First-principles data

Compound  Symmetry  Theory  Remark  Energy relative to the composition-weighted average of BaVN₃ and BaTaN₃ in their Cmcm forms [meV/atom]
orthorhombic Ba₂TaVN₆  Amm2, #38  r2SCAN  doubtful: the cell and its end members may not have kept one structure  12.68